Computed values

ωB97M-V/SMD//B3LYP-D4 predicts that the aqueous cleavage of the Si-Si bond of SiH2-SiH2 in the ring SiH2(SiH2)4 (a cluster model of amorphous silicon) by F⁻ (extra explicit waters: 3, etchant: 1 M, mechanism: associative, path: alternative to the lowest found) (remark: this method missed its lab check; rough, as a constrained structure stands in for a saddle) has an overall free-energy barrier ΔG‡ (25 °C, largest climb from the reactants or any earlier minimum) of 82.5 kJ mol⁻¹.